First-principles data

Calculations on Mg on Al's site next to Mg on Al's site in wurtzite AlN (P63mc) (charge 0, spin 1, about Cs symmetry, nucleus: Al with 4 N at 1.87 to 1.91 Å, 2.93 Å from the atom with the most spin) with r2SCAN on HSE06 geometries (remark: the isotropic part lacks core polarization) yield an isotropic ²⁷Al HFCC of -9.19 MHz and a b(²⁷Al) = (A∥ − A_iso)/2 of 0.42 MHz.
With HSE06, we obtain for Hf on Al's site next to Hf on Al's site in α-Al2O3 (R-3c) (charge -1, spin 1/2, about Ci symmetry, nucleus: Al with 6 O at 1.74 to 2.05 Å, 3.34 Å from the atom with the most spin, mean of 2 alike) (remark: the isotropic part lacks core polarization) an isotropic ²⁷Al HFCC of 20.7 MHz and a b(²⁷Al) = (A∥ − A_iso)/2 of 1.14 MHz.